1. Hf2Ti4In3 [C2/m]: DFT-HSE06 density of states within about 0.2 eV of the Fermi energy 0.498 states/eV per atom